Calculations on a vacant O site near the interface of orthorhombic-phase Hf0.5Zr0.5O2(100) on amorphous Al2O3 (0.7 Å into the amorphous Al2O3 from interface 1, at a site bonded to 2 Al + 1 Hf) with HSE (remark: one site in one model; this method missed its lab check) yield an isotropic hyperfine coupling constant A_iso of the 177Hf nucleus with the most spin density, charge state +1 of 152.9 MHz.
Calculations on migration of the He interstitial in TiAl3 [I4/mmm] (in the fastest direction, within the (001) plane) with r2SCAN + harmonic transition-state theory (remark: not checked against measurements; most of the impurity would be trapped at vacancies, so a measured diffusivity would be lower) yield a log10 of the diffusion coefficient in m²/s at 100 °C of -14.7, a log10 of the diffusion coefficient in m²/s at 400 °C of -10.4, a log10 of the diffusion coefficient in m²/s at 800 °C of -8.3, an apparent activation energy of the diffusion coefficient at 400 °C of 0.73 eV and a log10 of the diffusion pre-exponential factor D0 (m²/s) at 400 °C of -4.9.
Calculations on the surface step WOF4* + Si* → WOF3* + SiF* on the Si-terminated tetragonal WSi2(112) surface carrying 14.5 preadsorbed Si per nm² (1.24 nm² cell) with harmonic transition-state theory on r2SCAN+rVV10//rev-vdW-DF2 (remark: the same calculation in rev-vdW-DF2 missed its lab check on clean surfaces' barriers; an adsorbed state may be short-lived; the surface itself rearranges; the layer rearranges into a higher form than its reference, and a lower one may exist; the search may have missed a lower arrangement of the layer; may be too fast, as any rise to the separated fragments isn't counted) yield a log10(kf/s⁻¹) at 200 °C, per site at unit coverages of 1.2, a log10(kf/s⁻¹) at 300 °C, per site at unit coverages of 3.3 and a log10(kf/s⁻¹) at 400 °C, per site at unit coverages of 4.7.
With DD-PBE0 on r2SCAN geometries, we obtain for an Ni atom dissolved interstitially in amorphous MgAl2O4 (charge +3, Fermi level at mid-gap, mean over cells' lowest sites) (remark: not checked against measurements; a learned potential made the glass; charge or spin leaves the guest in some cells; this method may prefer other sites) a solution energy (atomic Ni reference) of -0.42 eV.
With rev-vdW-DF2//r2SCAN+rVV10, we obtain for the reaction Al* + 3 F* + NH3(g) → Al vacancy + AlF3(NH3)(g) at a top Al atom (originally bonded to 6 F) on α-AlF3(01-12) at its sixfold-coordinated site (1.92 nm² cell) (remark: not checked against measurements) an overall reaction energy, normalised to the number of atoms removed of 3.11 eV.
Calculations on an intermediate in the gas-phase exchange of ligands between IrF6 and In(CH3)3 to give Ir(CH3)F5 and In(CH3)2F (quartet, whose only reacting bonds are the old Ir-F and the new In-F) with PW6B95-D3(BJ)//ωB97X-D3(BJ) (remark: not checked against measurements; strong spin-orbit coupling is left out) yield an enthalpy relative to the separated reactants at 298 K of -202.7 kJ/mol.
With RPBE on rescaled rev-vdW-DF2 geometries, we obtain for one Ti atom filling a single Co vacancy 3.8 Å beneath the Co/Si-terminated (110) facet of CoSi2 (Ti relaxes off the site) (remark: the same calculation in rev-vdW-DF2 missed its lab check on pure metals; metastable, as the impurity lies lower away from the site) a substitution energy of Ti for Co relative to solid Ti and ferromagnetic bulk Co of 1.83 eV.
Calculations on a wurtzite-phase Al0.67Sc0.33N(0001) layer between two molybdenum (110) contacts held at the same potential (8 cation planes thick, ordered alloy with zigzag chains of the rarer cation, bcc Mo strained to fit the film, abrupt single-domain model, with 1/3 N removed and 1/3 O added for each outermost cation at its top interface, polarized away from the top interface) with r2SCAN+rVV10 (remark: not checked against measurements; includes any change in the interface's reconstruction) yield a ΔE relative to the stoichiometric interface, N2 and O2 references at 0 K, uncorrected of -2.63 eV per N replaced.
Calculations on gaseous n-C3F7I (name: heptafluoro-1-iodopropane) with binary-encounter-Bethe (BEB) theory on G0W0 levels//ωB97X-D3(BJ) (remark: not checked against measurements) yield an electron-impact TICS at 12 eV of 0.401 Å², an electron-impact TICS at 15 eV of 1.45 Å², an electron-impact TICS at 20 eV of 3.79 Å², an electron-impact TICS at 30 eV of 8.79 Å², an electron-impact TICS at 50 eV of 14.0 Å² and an electron-impact TICS at 70 eV of 16.0 Å².
Calculations on B_Ru substitutional defect in amorphous Ru37Ta37N26 (mean over sites) with PBEsol on r2SCAN geometries (remark: not checked against measurements; a learned potential made the glass; some hops don't start from their lowest state; only 2 sites gave a value; sites were chosen for an easy hop of the host's atom) yield an energy barrier for hopping into an adjacent Ru vacancy of 1.06 eV.
With r2SCAN with HSE06 band edges, we obtain for C on Y's site in orthorhombic YF3 [Pnma] (remark: the host's gap may be too narrow; this method missed its lab check) a (1-/1+) level relative to the valence band maximum of 4.85 eV, a (1-/1+) level's depth below the conduction band minimum of 5.40 eV, a (2-/1-) level relative to the valence band maximum of 6.03 eV and a (2-/1-) level's depth below the conduction band minimum of 4.23 eV.
Calculations on a Ge dangling bond (backed by two Ge and one O) near the interface of Al2O3 on Ge(001) (0.9 Å into the Ge from interface 1, the upper (001) face of Ge against Al2O3, total charge -1, reaction: Ge-H + H in a bond of the channel → bare Ge + H2) with r²SCAN (remark: one path at one site in one model; the reactants have a lower arrangement; not checked against measurements) yield an energy of the initial state relative to the neutral dangling bond alone, H2 in the gas and an electron at the conduction edge of Ge of 0.81 eV.
Calculations on Rh at an interstitial site in hexagonal GaN (charge +1, spin 1, about C3v symmetry, nucleus: Ga with 4 N at 1.84 to 2.13 Å and 1 Rh at 2.30 Å, 2.3 Å from the atom with the most spin, mean of 3 alike) with r2SCAN on HSE06 geometries (remark: the isotropic part lacks core polarization; in a test radical the isotropic part was over 25% off the all-electron value) yield a gallium-69 contact hyperfine constant of -30.7 MHz and a ⁶⁹Ga anisotropic hyperfine parameter b (A∥ = a + 2b) of 1.35 MHz.
With r²SCAN, we obtain for GaP [P63mc] (wurtzite structure, in tension along [0001], other stresses relaxed) a volumetric strain at a tensile strain of 15% of 12.5 %, a volumetric strain at a tensile strain of 16.2% of 13.7 % and a volumetric strain at a tensile strain of 17.5% of 15.0 %.
With HSE06 on r2SCAN geometries, we obtain for an O atom (of a hydroxyl; neighbours Zn at 2.10 Å (which has 4 O), Zn at 2.13 Å (4 O), In at 2.19 Å (5 O); H at 0.989 Å; 0.99 Å from the defect) at interstitial H (charge -1; as a hydroxyl; nearest metals Zn at 2.5 Å, Zn at 2.6 Å, Ga at 2.7 Å, In at 2.9 Å and Zn at 3.0 Å) in amorphous InGaZnO_x (In/Ga/Zn molar ratio 1/1/2) (remark: such values missed their lab check; a learned potential made the glass; metals trap two of the electrons, and in HSE06 such forms are almost never as stable as charge +1; includes a lasting rearrangement of the glass) a C_Q(¹⁷O) of -5.15 MHz and an asymmetry ηQ of the quadrupole coupling tensor of 0.46.
With HISS, we obtain for N_O with added H near the a-SiO2/a-InGaZnO4 interface (6.3 Å into the amorphous InGaZnO4 from interface 2) (remark: one site in one model; includes a wider rearrangement of the stack; an unsure charge correction; not checked against measurements) a dissociation energy for release of a free H atom, defect charge q = +2 in both initial and final states of 3.94 eV.